DFT results

otherwise H-terminated Si(110), reaction SiH2(g) → SiH2* (addition to dangling bonds; the Si atom bridges the two sites) at two bonded surface atoms (bare Si and bare Si), 1.25 nm² cell | r²SCAN+rVV10 | length of the new Si-Si bond in the product (shorter of two) 2.33 Å | length of the new Si-Si bond in the product (longer of two) 2.33 Å